DFT results

Crystal & Space group & Case & Functional & Remark & Result \\
\hline
CeYAg$_{4}$In$_{2}$ & No. 123 & - & r2SCAN meta-GGA & - & DOS near E$_{F}$ (about ±0.4 eV) 0.513 states/eV per atom; spin polarisation in the vicinity of the Fermi level 26.82 %; largest local spin magnetic moment μ$_{spin}$ 0.951 μB \\
Ti3Ga2N & P4132 & P substituting for N, 1 in 4 & r2SCAN meta-GGA & - & DOS near E$_{F}$ (about ±0.4 eV) 0.639 states/eV per atom \\
MgCu3Ga2 & P63/mmc & Ag substituting for Mg, 1 in 6 & r2SCAN+SOC & - & DOS near E$_{F}$ (about ±0.4 eV) 0.260 states/eV per atom \\
Ta$_{5}$B$_{2}$P & No. 69 & Hf$_{\mathrm{Ta}}$ center (4-fold site), site fraction 1/20 & r2SCAN+rVV10 & - & DOS near E$_{F}$ (about ±0.4 eV) 0.193 states/eV per atom \\
In$_{2}$TeSe & No. 166 & neutral Se$_{\mathrm{Te}}$ center, 28-atom simulation cell & PBEsol+D3(BJ) & - & DOS near E$_{F}$ (about ±0.4 eV) 0.486 states/eV per atom \\
Zr$_{3}$S$_{2}$Te$_{4}$ & No. 156 & Nb$_{\mathrm{Zr}}$ center (site 2 of 3), site fraction 1/12 & HSE06+D3(BJ) & doubtful & DOS near E$_{F}$ (about ±0.4 eV) 0.228 states/eV per atom \\
YZnGa$_{2}$ & No. 123 & neutral V$_{\mathrm{Y}}$ center, 32-atom simulation cell & r2SCAN+rVV10 & - & DOS near E$_{F}$ (about ±0.4 eV) 0.354 states/eV per atom \\
Ca$_{2}$TaPt$_{3}$Si$_{4}$ & No. 21 & Ni$_{\mathrm{Pt}}$ center (4-fold site), site fraction 1/9 & HSE06 hybrid DFT & - & DOS near E$_{F}$ (about ±0.4 eV) 0.313 states/eV per atom \\
PtPd$_{3}$Te$_{8}$ & No. 164 & - & v2-sregTM & - & DOS near E$_{F}$ (about ±0.4 eV) 0.467 states/eV per atom \\
Cu$_{7}$Zn$_{2}$Ga$_{2}$ & No. 44 & - & HSE06 hybrid DFT & - & DOS near E$_{F}$ (about ±0.4 eV) 0.218 states/eV per atom \\
Hf5AgSn3 & P63/mcm & neutral Hf-on-Sn antisite, 36-atom cell & DFT (PBEsol) & - & DOS near E$_{F}$ (about ±0.4 eV) 0.718 states/eV per atom \\
Hf$_{2}$Pt$_{3}$Ni$_{3}$ & No. 47 & - & r2SCAN meta-GGA & doubtful: the average over energy may be far from the value at the Fermi level itself, and can even change the other way & DOS near E$_{F}$ (about ±0.4 eV) 0.216 states/eV per atom \\